Simulation summary

Task: estimate the r²SCAN result for Sr2PtAuAl12 (I4/mmm).
Answer: volume 20.2 Å³ per atom

Task: estimate the HISS result for Nb6CoRh (Pm-3).
Answer: volume 16.3 Å³ per atom

Q: What does vdW-DF-cx give for ScTiSi (P4/nmm)?
A: The volume is 17.8 Å³ per atom.

Task: estimate the MACE-MPA-0 (machine-learned potential) result for VCu$_4$Ru$_4$ (I4/mmm).
Answer: volume 12.9 Å³ per atom

Task: estimate the MACE-MPA-0 (machine-learned potential) result for CaSbO$_4$ (P-1).
Answer: volume 14.8 Å³ per atom

Task: estimate the r²SCAN result for Mg$_2$Hg$_2$SeTe$_3$ (Cm).
Answer: volume 33.0 Å³ per atom

Task: estimate the r2SCAN+SOC result for BaRuRhP2 (I-4m2).
Answer: volume 19.9 Å³ per atom

Task: estimate the r²SCAN result for InBi$_3$Te$_4$ (I4/mmm).
Answer: volume 33.4 Å³ per atom

Task: estimate the GGA-PBEsol result for NaZnCdInS4 (Cm).
Answer: volume 23.8 Å³ per atom

Task: estimate the r²SCAN result for Zr$_3$IrGa$_5$ (P-62m).
Answer: volume 17.3 Å³ per atom

Q: What does MACE-MPA-0 (machine-learned potential) give for gold(III) phosphate (I-4)?
A: The volume is 13.5 Å³ per atom.

Task: estimate the r²SCAN result for MnFe3Pt2Al6 (I4mm) (remark: doubtful: it relaxed to a cell whose proportions differ from the given one's by over 8%).
Answer: volume 13.2 Å³ per atom